DFT results

Q: What does r2SCAN give for monoclinic CoCuHf4P2 (Pm)?
A: The worst-axis resistivity scaling figure of merit ρ0 × λ is 62.6 ×10⁻¹⁶ Ω m².

Q: What does r2SCAN give for orthorhombic CuY2Zn5 (Cmcm)?
A: The worst-axis resistivity scaling figure of merit ρ0 × λ is 30.3 ×10⁻¹⁶ Ω m².

Q: What does r2SCAN give for tetragonal CoPd5Se (P4/mmm)?
A: The worst-axis resistivity scaling figure of merit ρ0 × λ is 25.7 ×10⁻¹⁶ Ω m².

Q: What does r2SCAN give for tetragonal Ba3GaO5 (I4/mcm)?
A: The worst-axis resistivity scaling figure of merit ρ0 × λ is 75.4 ×10⁻¹⁶ Ω m² and the current spin polarization is -100 %.

Q: What does r2SCAN give for Sr2CoGaN (P4/mmm)?
A: The worst-axis resistivity scaling figure of merit ρ0 × λ is 35.4 ×10⁻¹⁶ Ω m².

Task: estimate the r2SCAN result for monoclinic Ag5Ca4Zn2 (P2/m).
Answer: worst-axis resistivity scaling figure of merit ρ0 × λ 18.7 ×10⁻¹⁶ Ω m²

Q: What does r2SCAN give for tetragonal TaW3 (P4/mmm)?
A: The worst-axis resistivity scaling figure of merit ρ0 × λ is 11.4 ×10⁻¹⁶ Ω m².

Q: What does r2SCAN give for hexagonal Ga2In (P6_3/mmc)?
A: The worst-axis resistivity scaling figure of merit ρ0 × λ is 8.66 ×10⁻¹⁶ Ω m².

Q: What does r2SCAN give for PdPtBi (C2/m)?
A: The worst-axis resistivity scaling figure of merit ρ0 × λ is 21.7 ×10⁻¹⁶ Ω m².

Task: estimate the r2SCAN result for rhombohedral Cr3Si2V3 (R32).
Answer: worst-axis resistivity scaling figure of merit ρ0 × λ 17.5 ×10⁻¹⁶ Ω m²

Task: estimate the r2SCAN result for tetragonal As3Ca2Cu4P (P-4m2).
Answer: worst-axis resistivity scaling figure of merit ρ0 × λ 57.4 ×10⁻¹⁶ Ω m²

Task: estimate the r2SCAN result for TaNb2Tc3 (P4/mmm).
Answer: worst-axis resistivity scaling figure of merit ρ0 × λ 14.5 ×10⁻¹⁶ Ω m²